With r2SCAN, we obtain for PrCo₂B₂ in I4/mmm, #139 a superconducting transition temperature for μ* = 0.10 without 4f moments of 0.15 K and a superconducting transition temperature for μ* = 0.16 without 4f moments of 0.00 K.
Calculations on ZnSe in P63mc with r2SCAN yield a C11 of 108 GPa, a C12 of 49.6 GPa, a C13 of 37.6 GPa, a C33 of 122 GPa and a C44 of 25.8 GPa.
With r2SCAN, we obtain for CuAl₂O₄ in I4₁/amd, #141 a first moment of the normalized copper partial phonon density of states of 171 1/cm, a first moment of the normalized aluminum partial phonon density of states of 422 1/cm and a first moment of the normalized oxygen partial phonon density of states of 507 1/cm.
With HSE06 + spin-orbit coupling, we obtain for hole carriers in Ba₂CuO₂Br in R-3m, #166 (remark: The holes are so heavy that they may hop rather than move in bands, which the calculation assumes) a maximum power factor divided by relaxation time at 300 K of 15 ×10¹⁰ W/(m K² s), a maximum power factor divided by relaxation time at 600 K of 19 ×10¹⁰ W/(m K² s) and a maximum power factor divided by relaxation time at 900 K of 19 ×10¹⁰ W/(m K² s).
Calculations on SrSeO₃ in Pnma, #62 with r2SCAN yield an enthalpy of formation of -2.05 eV atom⁻¹. Experimentally, SrSeO3 (phase not stated) has a formation enthalpy of -250.4 kcal/mol (298 K).
Calculations on LaNiC₂ in Amm2, #38 with r2SCAN yield a ρa(300 K) of 60 μΩ cm, an electrical resistivity along the b axis at 300 K of 84 μΩ cm and a ρ (I ∥ c) at 300 K of 110 μΩ cm.
With r2SCAN, we obtain for Ca₂YW₂O₈(AsO₄) in I4₁/a, #88 a S11 + S12 at 0 K of 4.45 1/TPa, a S13 at 0 K of -1.92 1/TPa and a S33 at 0 K of 8.13 1/TPa.
Calculations on n-type carriers in CaAu₂SnSe₄ in I222, #23 with r2SCAN + spin-orbit coupling yield an absolute Seebeck coefficient S(T = 900 K) at doping level N = 1e+18 cm⁻³ of -629 uV/K, an absolute Seebeck coefficient S(T = 900 K) at doping level N = 1e+19 cm⁻³ of -434 uV/K, an absolute Seebeck coefficient S(T = 900 K) at doping level N = 1e+20 cm⁻³ of -249 uV/K and an absolute Seebeck coefficient S(T = 900 K) at doping level N = 1e+21 cm⁻³ of -106 uV/K.
With r2SCAN, we obtain for MgCdTe₂ in Cm, #8 a powder SHG coefficient of 24.2 pm/V, a d_max for E(2ω) ∥ E(ω) of 33.8 pm/V and a Miller δ of 0.190 pm/V.
Calculations on Rb₃AlO₃ in C2/m, #12 with r2SCAN yield an optical permittivity ε_opt of 2.77, an ionic part of the relative permittivity of 5.94, a refractive index n of 1.66, a linear birefringence of 0.025, a R (below Eg) of 0.062 and an electronic polarizability of 12.0 Å³ per formula unit.
With r2SCAN+rVV10, we obtain for Ba₂SrS₃ in P-3m1, #164 a first moment of the normalized barium partial phonon density of states of 92 1/cm, a first moment of the normalized strontium partial phonon density of states of 114 1/cm and a first moment of the normalized sulfur partial phonon density of states of 185 1/cm.
With HSE06 + spin-orbit coupling, we obtain for hole carriers in SrH₄P₂O₆ in P-1, #2 (remark: The holes are so heavy that they may hop rather than move in bands, which the calculation assumes) an absolute Seebeck coefficient S(T = 900 K) at doping level N = 1e+18 cm⁻³ of 857 uV/K, an absolute Seebeck coefficient S(T = 900 K) at doping level N = 1e+19 cm⁻³ of 659 uV/K, an absolute Seebeck coefficient S(T = 900 K) at doping level N = 1e+20 cm⁻³ of 460 uV/K and an absolute Seebeck coefficient S(T = 900 K) at doping level N = 1e+21 cm⁻³ of 262 uV/K.
With r2SCAN, we obtain for Ba2InIrO6 in C2/m a first-neighbor distance r(Ir–O) of 1.96 Å, a first-neighbor distance r(In–O) of 2.10 Å and a first-neighbor distance r(Ba–O) of 2.66 Å.
Calculations on LaNbO4 in I41/a (at 300 K) with r2SCAN yield a phonon frequency at which cumulative κ_lat reaches 50% of the total of 57 1/cm and a phonon frequency at which cumulative κ_lat reaches 90% of the total of 287 1/cm.
With r2SCAN, we obtain for SnW₂O₈ in P2/c, #13 a Fröhlich coupling constant α for electrons of 2.18, an electron polaron stabilization energy of 147 meV, an electron polaron effective mass of 1.4 m₀ and an effective longitudinal optical phonon frequency of 66 meV.
Calculations on CaCrP2O7 in P-1 with r2SCAN+U yield a mean Ca on-site force constant of 111 N/m, a mean Cr on-site force constant of 206 N/m, a mean P on-site force constant of 1025 N/m and a mean O on-site force constant of 362 N/m.
Calculations on PbFCl-type CaHCl in P4/nmm, #129 (at 600 K) with r2SCAN yield a size of cubic forces relative to harmonic forces in per cent for classical thermal motion of 25, a four-phonon percentage of the total scattering rate of heat-carrying phonons of 27 and a coherences' conductivity κC as a percentage of total lattice thermal conductivity of 13.
With r2SCAN+U and HSE06, we obtain for LiCoPO4 in C2/c a maximum polar-mode LO frequency ωLO of 1166 1/cm.
Calculations on Ag₂CdGeS₄ in Pmn2₁, #31 with r2SCAN (remark: signs depend on the cell's orientation) yield a piezoelectric strain tensor component d15 of -12.0 pC/N, a piezoelectric strain tensor component d24 of -16.6 pC/N, a piezoelectric strain tensor component d31 of -2.4 pC/N, a piezoelectric strain tensor component d32 of -7.2 pC/N and a piezoelectric strain tensor component d33 of 9.0 pC/N.
Calculations on FeAu₃O₆ in C2/m, #12 (at 300 K) with r2SCAN+U yield a median phonon group velocity (heat-carrying modes, minimum-κ direction) of 1.3 km s⁻¹ and a median τ of heat-carrying phonons along the direction of lowest κ of 17 ps.
Calculations on BaMg3(CO3)4 in R32 with r2SCAN yield a first moment of the normalized barium partial phonon density of states of 114 1/cm, a first moment of the normalized magnesium partial phonon density of states of 298 1/cm, a first moment of the normalized carbon partial phonon density of states of 1020 1/cm and a first moment of the normalized oxygen partial phonon density of states of 520 1/cm.
With r2SCAN + spin-orbit coupling, we obtain for ZrRhP in Pnma (remark: The undoped crystal's own electrons and holes change the coefficient by 10 μV/K or more up to 10²¹ per cm³ at 300 K, up to 10²¹ at 600 K and up to 10²¹ at 900 K, and the second set's often at heavier doping and lower temperature too. Those values, of which some even have their sign reversed, hang on the overlap, and on giving electrons and holes the same relaxation time. r2SCAN can close a real gap. HSE06 gives these bands no gap) an undoped Seebeck coefficient α at 300 K (scattering rate ∝ DOS) of -57 uV/K, an undoped Seebeck coefficient α at 600 K (scattering rate ∝ DOS) of -52 uV/K and an undoped Seebeck coefficient α at 900 K (scattering rate ∝ DOS) of -46 uV/K.
Calculations on defect chalcopyrite CdGa₂Te₄ in I-4, #82 with r2SCAN yield a powder SHG coefficient of 80.5 pm/V, a d_max for E(2ω) ∥ E(ω) of 110 pm/V and a Miller δ of 0.177 pm/V.
With r2SCAN+rVV10 and r2SCAN, we obtain for Ag₂Al₂TeSe₃ in C2, #5 (remark: signs depend on the cell's orientation) a piezoelectric stress coefficient e14 of 0.03 C/m², a piezoelectric stress coefficient e16 of 0.16 C/m², a piezoelectric stress coefficient e21 of 0.29 C/m², a piezoelectric stress coefficient e22 of 0.04 C/m², a piezoelectric stress coefficient e23 of -0.19 C/m² and a piezoelectric stress coefficient e25 of -0.14 C/m².
Calculations on Zr₃PtCu₂Al₃ in P-62m, #189 with PBEsol + spin-orbit coupling yield an unscreened plasma frequency of 2.3 eV, a Fermi velocity vF (rms) of 0.27 ×10⁶ m/s, a logarithmic average phonon frequency ω_log of 18 meV, an Allen–Dynes root-mean-square phonon frequency ω2 of 20 meV, a λ⟨ω²⟩ of 110 meV² and an energy below which phonons contribute 50% of the EPC constant λ of 18 meV.
Calculations on Ti₃AlC₂ MAX phase with r2SCAN yield an average linear CTE at 100 K of 2.2 ×10⁻⁶ K⁻¹, an average linear CTE at 200 K of 5.1 ×10⁻⁶ K⁻¹, an average linear CTE at 300 K of 6.5 ×10⁻⁶ K⁻¹, an average linear CTE at 400 K of 7.3 ×10⁻⁶ K⁻¹, an average linear CTE at 500 K of 7.7 ×10⁻⁶ K⁻¹ and an average linear CTE at 700 K of 8.1 ×10⁻⁶ K⁻¹. In the lab, Ti3AlC2 (P63/mmc) shows a linear thermal expansion coefficient of 9 10⁻⁶/K (312 MAX phase, polycrystal, dilatometry).
Calculations on hole carriers in AgZn₂AlS₄ in I-42m, #121 with HSE06 + spin-orbit coupling yield an absolute Seebeck coefficient S(T = 900 K) at doping level N = 1e+18 cm⁻³ of 831 uV/K, an absolute Seebeck coefficient S(T = 900 K) at doping level N = 1e+19 cm⁻³ of 633 uV/K, an absolute Seebeck coefficient S(T = 900 K) at doping level N = 1e+20 cm⁻³ of 435 uV/K and an absolute Seebeck coefficient S(T = 900 K) at doping level N = 1e+21 cm⁻³ of 242 uV/K.
Calculations on electrons in RbCuC2 in P42/mmc with r2SCAN + spin-orbit coupling yield an absolute Seebeck coefficient S(T = 900 K) at doping level N = 1e+18 cm⁻³ of -646 uV/K, an absolute Seebeck coefficient S(T = 900 K) at doping level N = 1e+19 cm⁻³ of -450 uV/K, an absolute Seebeck coefficient S(T = 900 K) at doping level N = 1e+20 cm⁻³ of -269 uV/K and an absolute Seebeck coefficient S(T = 900 K) at doping level N = 1e+21 cm⁻³ of -110 uV/K.
With r2SCAN, we obtain for Y₂SiO₅ in Pnma, #62 a maximum polar-mode LO frequency ωLO of 1016 1/cm.
With r2SCAN + spin-orbit coupling, we obtain for n-type carriers in C₈H₁₀K₄O₁₃ in C2, #5 (remark: The electrons are so heavy that they may hop rather than move in bands, which the calculation assumes) an absolute Seebeck coefficient S(T = 600 K) at doping level N = 1e+18 cm⁻³ of -757 uV/K, an absolute Seebeck coefficient S(T = 600 K) at doping level N = 1e+19 cm⁻³ of -558 uV/K, an absolute Seebeck coefficient S(T = 600 K) at doping level N = 1e+20 cm⁻³ of -360 uV/K and an absolute Seebeck coefficient S(T = 600 K) at doping level N = 1e+21 cm⁻³ of -161 uV/K.
Calculations on RbAgThSe3 in Cmcm (at 300 K) with r2SCAN+rVV10 yield a median MFP of heat-carrying phonons of 22 nm, a median phonon group velocity (heat-carrying modes) of 1.5 km s⁻¹ and a median τ of heat-carrying phonons of 14 ps.
Calculations on PrSbO₄ in P2₁/c, #14 (at 600 K) with r2SCAN yield a lattice thermal conductivity along the a axis within a single 100 nm grain of 1.3 W/m·K, an intragrain lattice thermal conductivity along b for a grain size of 100 nm of 1.9 W/m·K and a c-axis κph within one 100 nm crystallite of 2.2 W/m·K.